Calculated properties

We ran r2SCAN on K₈Na₃LiP₄ [Imm2] and found that its excess enthalpy over a mechanical mixture of P63/mmc K₂NaP and P63/mmc K₂LiP is 4.865 meV per atom.